* reaction Ru(acac)3(g) + 4 SiH2I2(g) → RuSi(s) + SiI4(g) + 3 CH3CHO(g) + 2 CH3CCH(g) + 2 SiI2(g) + 3 CO(g) + 9/2 H2(g), acac: acetylacetonate: r2SCAN+rVV10//rev-vdW-DF2 (remark: this method missed its lab check, putting depositions too far uphill) reaction energy (electronic) 11.25 eV, reaction free energy at 200 °C with each gas at 1 bar 2.67 eV, reaction free energy at 300 °C with each gas at 1 bar 1.09 eV, reaction free energy at 400 °C with each gas at 1 bar -0.49 eV
* an isolated pair of neutral Cr and Lu atoms, lowest electronic state found, relative to the separate atoms: scalar-relativistic ωB97M-V (remark: not checked against measurements) interaction energy ΔE<sub>int</sub> at 2.2 Å 0.288 eV, interaction energy ΔE<sub>int</sub> at 2.4 Å -0.368 eV
* Si-terminated fluorite CoSi2(111) under a thin melt-quenched TaN layer, 44 overlayer atoms per nm² in a surface cell of 147 Å², substrate cut with the next (Co) layer 0.77 Å below its top layer, 2 samples averaged: PBEsol + Boltzmann transport (remark: the same calculation in r2SCAN missed its lab check on pure metals; a learned potential made the layer) diffuse scattering fraction 1 - p (0 for specular scattering) 0.761, slope of film resistivity versus inverse thickness per surface, thick-film limit 14.14 μΩ cm nm
* RhCl<sub>2</sub>(ad) + H(ad) → RhCl(ad) + HCl(ad) on RhSi(011) (MnP prototype, Si termination, b < a < c): harmonic transition-state theory on RPBE//rev-vdW-DF2 (remark: no saddle was found on the path) log10(k<sub>f</sub>/s⁻¹) at 200 °C, per site at unit coverages 7.2, log10(k<sub>f</sub>/s⁻¹) at 300 °C, per site at unit coverages 8.6, log10(k<sub>f</sub>/s⁻¹) at 400 °C, per site at unit coverages 9.6, log10(k<sub>rev</sub>/s⁻¹) at 300 °C, per site at unit coverages 12.7
* cuprite Cu<sub>2</sub>O, Cu-site Zr (ZrCu): r2SCAN with HSE06 band edges (remark: a further charge may be stable) highest stable charge state 3 e, lowest stable defect charge state 1 e
* Rh3Bi2S2 (space group C2/m), r2SCAN structure, axes c < b < a: r2SCAN+SOC ratio λ/⟨σ⟩ of mean free path to direction-averaged conductivity (constant λ) 37.3 ×10⁻¹⁶ Ω m²
* zinc-blende TeZn, Te-site Si (SiTe): r2SCAN+rVV10 (remark: the spin is unsure) number of singly occupied orbitals in the -1 charge state 1, number of singly occupied orbitals in the -2 charge state 0.0, Si site-projected magnetic moment inside the PAW augmentation sphere, defect charge -1 0.14 μB
* gaseous InMe(SH), name: methyl(sulfanyl)indium: B2GP-PLYP-D3(BJ)//ωB97X-D3(BJ) (remark: not checked against measurements) ionization energy without geometry relaxation 7.43 eV, adiabatic ionization energy 6.50 eV, E(neutral) − E(anion) with both at the neutral equilibrium geometry 1.41 eV, AEA 1.90 eV, anion VDE 2.13 eV
* (2×1)-reconstructed Si<sub>0.5</sub>Ge<sub>0.5</sub>(100) with each dimer atom capped by one Cl, reaction Cl* + Ge2H6 → H* + GeH2(GeH3)Cl, lateral cell area: 1.22 nm²: rev-vdW-DF2//r2SCAN+rVV10 (remark: r2SCAN+rVV10 missed its lab check on barriers; a lower path may exist; one random arrangement of the alloy) transition-state energy relative to the separated reactants 1.04 eV
* amorphous mixed oxide of indium, gallium and zinc in the atomic proportions 5:1:3, O atom (bonded to 1 In, 1 Ga and 1 Zn; 2.78 Å from the defect) at interstitial H (charge -1; as a hydroxyl; nearest metals Zn at 2.4 Å, Ga at 2.5 Å, In at 2.6 Å, In at 2.7 Å and In at 2.8 Å): LAK on r2SCAN geometries (remark: such values missed their lab check; a learned potential made the glass; metals trap two of the electrons, and in HSE06 such forms are almost never as stable as charge +1) ¹⁷O NMR quadrupolar coupling parameter C_Q 4.32 MHz
* bond scission of adsorbed CH<sub>3</sub>C(CH)OH that gives CH<sub>2</sub>C(CH)OH* and H* on ruthenium (10-11): rev-vdW-DF2 (remark: not checked against measurements) energy change of the surface reaction, each species adsorbed on its own -0.39 eV
* SiH<sub>3</sub>OC(CF<sub>3</sub>)(CHC(CF<sub>3</sub>)(O))(ads) → SiH<sub>2</sub>OC(CF<sub>3</sub>)(CHC(CF<sub>3</sub>)(O))(ads) + H(ads) on Rh(111): RPBE//rev-vdW-DF2 (remark: it probably has a faster way to split; no saddle was found on the path; a reactant or product has no intact minimum; further bonds break past the saddle) E<sub>a</sub>,app along the proposed path (gas-phase reactant as reference) 0.19 eV
* In-Ga-O in the amorphous phase (In:Ga at. ratio 3:1), Ga atom (bonded to 5 O; 3.44 Å from the defect) at an O vacancy (charge +2; the missing O was bonded to 1 In and 2 Ga; nearest metals Ga at 2.1 Å, In at 2.3 Å, Ga at 2.8 Å, In at 3.4 Å and Ga at 3.4 Å): r2SCAN (remark: not checked against measurements; a learned potential made the glass; includes a lasting rearrangement of the glass; without the cell's charged background, about 0.2 eV higher per unit of positive charge; with the core hole its sign may differ) initial-state chemical shift of the Ga 1s binding energy from its mean in the defect-free film 0.01 eV, initial-state Ga 1s core-level binding energy shift relative to the same atom in the defect-free structure 0.22 eV
* an isolated pair of neutral Ru and Cd atoms, lowest electronic state found, head-on collision, by centre-of-mass energy: scalar-relativistic ωB97M-V (remark: not checked against measurements) distance of closest approach at 1000 eV 0.700 Å, distance of closest approach at 3000 eV 0.502 Å
* HNMe2 adsorbed on bare C54-TiSi2(001), molecular adsorption, coverage 0.64 nm⁻²: r2SCAN+rVV10 (remark: not checked against measurements; the thin slab distorts; the surface is metastable, as it has a lower form) adsorbate binding energy E<sub>b</sub> (more negative = stronger binding) -1.48 eV
* Cl/β-Si<sub>3</sub>N<sub>4</sub>(10-10) (1.5 adatoms per nm² on the initially bare surface), lateral cell area of 1.32 nm²: HSE06//r2SCAN+rVV10 (remark: a rebuilt layer, which a real surface needn't reach) E<sub>HOMO</sub> of the slab's top half (vs. vacuum level) -6.62 eV, CBM of the slab's upper half vs. vacuum -4.81 eV
* 5-layer stack of BN in Ab Ca Bc Ab Ba stacking, bottom-up stacking notation, uppercase anions: LDA (remark: not checked against measurements) van der Waals gap between the facing atomic planes of layers 1 and 2 from the bottom 3.227 Å, van der Waals gap between the facing atomic planes of layers 2 and 3 from the bottom 3.233 Å, van der Waals gap between the facing atomic planes of layers 3 and 4 from the bottom 3.229 Å, van der Waals gap between the facing atomic planes of layers 4 and 5 from the bottom 3.248 Å
* a-Al<sub>2</sub>O<sub>3</sub>-coated a-Si<sub>3</sub>N<sub>4</sub>, O atom (bonded to 2 Si at 1.61 to 1.69 Å with an angle of 139°; 0.6 Å into the amorphous Si3N4 from the interface) in a stack: HSE06 ΔSCF (remark: atoms' shifts narrowly missed their lab check; one small model of the interface; the band offset between the layers probably has the wrong sign) O 1s BE shift (reference: mean peak position inside the amorphous Al<sub>2</sub>O<sub>3</sub> film) 0.51 eV
* hydroxylated (-111) face of monoclinic-phase HfO<sub>2</sub> with singly coordinated OH at 2.3 nm⁻² and bridging OH at 2.3 nm⁻², band of the rock of CH3 bonded to C (mixed with the C-C stretch of CH3 bonded to C; the lower in wavenumber of 2 such; one mode per cell) at the reacting site after the step OH* + EtSH → SEt* + H2O, lateral cell size 1.3 nm²: PBEsol (remark: not checked against measurements; the product may have lower forms) infrared intensity I<sub>⊥</sub> (per cell, field perpendicular to the surface plane) 0.5 km/mol
* vapor-phase elimination of atomic Cl from BCl<sub>3</sub>(NH<sub>3</sub>) to give BCl<sub>2</sub>(NH<sub>3</sub>): ωB97M-V//ωB97X-D3(BJ) (remark: not checked against measurements) BDE at 0 K 5.09 eV
* H atom transfer from adsorbed PH<sub>2</sub> to the Si-terminated (112) surface of tetragonal MoSi<sub>2</sub>, leaving PH*: rev-vdW-DF2 transition-state P–H bond length for the bond being broken 1.80 Å, abs(ν<sub>imag</sub>) at the TS, rigid slab 505 1/cm, net atomic Bader charges summed over the adsorbate in the transition state -0.69 e, zero-point energy correction to the forward activation energy -0.08 eV
* ionizing electron–ZrCl<sub>4</sub>(CO) collision producing ZrCl<sub>4</sub> + CO⁺ + 2e in the gas phase: B2GP-PLYP-D3(BJ)//ωB97X-D3(BJ) (remark: not checked against measurements) reaction threshold energy from thermochemistry at 0 K 14.31 eV
* amorphous InGaZnO<sub>4</sub> cooled from the melt at 270 K/ps, Zn atom (neighbours O at 1.86, 1.90 and 2.00 Å; nearest metal Ga at 3.03 Å; 2.63 Å from the defect) at interstitial H (charge +1; as a hydroxyl; nearest metals Zn at 2.4 Å, Zn at 2.6 Å, In at 2.7 Å, Ga at 3.0 Å and In at 3.0 Å): LAK on r2SCAN geometries (remark: such values missed their lab check; a learned potential made the glass; includes a lasting rearrangement of the glass) electric quadrupole interaction constant C_Q(⁶⁷Zn) 48.3 MHz, quadrupolar asymmetry parameter η<sub>Q</sub> 0.56
* CH<sub>3</sub>N(CH)CH<sub>2</sub>CN(CH)CH<sub>3</sub>* dissociation into CH<sub>3</sub>N(CH)CCH<sub>2</sub>* and CH<sub>3</sub>NCH* on the Al/Co-terminated CoAl(110) surface: RPBE//rev-vdW-DF2 activation energy from the adsorbed reactant 0.47 eV